| formula | space group | system | functional | remark | result |
|---|---|---|---|---|---|
| In2NP | P3m1 | neutral H interstitial (H_i), supercell size: 32 atoms | LDA | - | theoretical gap between filled and empty levels 0.000 eV |
| RbTe | Pbam | Sr replacing Rb (SrRb), on 1 of 16 sublattice sites | HSE06 | doubtful: a missing or small moment may come from starting with too little spin, or none | theoretical gap between filled and empty levels 0.000 eV |
| Ti3Al | P63/mmc | Sb substituting for Ti, 1 in 18 | HSE06 | - | theoretical gap between filled and empty levels 0.000 eV |
| Rb2PuO2Cl4 | C2/m | - | HSE06 | - | theoretical gap between filled and empty levels 2.829 eV; largest spin moment on one atom 2.252 μB |
| B20 cobalt monosilicide | - | Sb replacing Co (SbCo), 25% Sb doping | HSE06 | - | theoretical gap between filled and empty levels 0.000 eV |
| Ga8Te4SeS3 | Pm | Br substituting for Te (site 4 of 4), 1 in 8 | HSE06+D3(BJ) | - | theoretical gap between filled and empty levels 0.000 eV |
| Cs2GeCl5Br | I4mm | Te replacing Br (TeBr), on 1 of 4 sublattice sites | HSE06 | - | theoretical gap between filled and empty levels 1.286 eV; net spin moment of the cell 1 μB; largest spin moment on one atom 0.623 μB |
| In7GaAs8 | Cmm2 | neutral Ga-on-As antisite (site 1 of 4), 32-atom cell | HSE06 | - | theoretical gap between filled and empty levels 0.000 eV |
| Si11C | Pmm2 | Bi replacing Si (BiSi) (site 5 of 7), on 1 of 44 sublattice sites | LDA | - | theoretical gap between filled and empty levels 0.000 eV |
| Ba2UMnO6 | Fm-3m | - | HSE06 | - | theoretical gap between filled and empty levels 1.765 eV; largest spin moment on one atom 4.067 μB |
| TaFe2Al | P4/mmm | - | HSE06 | - | theoretical gap between filled and empty levels 0.020 eV |
| Cd2HgSeTe2 | P3m1 | Cl replacing Se (ClSe) (site 1 of 2), on 1 of 6 sublattice sites | rev-vdW-DF2 | - | theoretical gap between filled and empty levels 0.000 eV |
| Cd2HgZnSe4 | Amm2 | neutral Hg monovacancy (VHg), supercell size: 32 atoms | HISS | - | theoretical gap between filled and empty levels 0.000 eV; largest spin moment on one atom 0.308 μB |
| scheelite-type hafnium germanate | - | Ru replacing Hf (RuHf), 12.5% Ru doping | WC | - | theoretical gap between filled and empty levels 0.141 eV |
| K3HWOS4 | Pmn21 | P replacing S (PS) (site 2 of 3), on 1 of 16 sublattice sites | AM05 | - | theoretical gap between filled and empty levels 0.220 eV |
| stannite Cu2CdGeTe4 | - | Mg replacing Cd (MgCd), on 1 of 4 sublattice sites | HSE12s | - | theoretical gap between filled and empty levels 0.745 eV |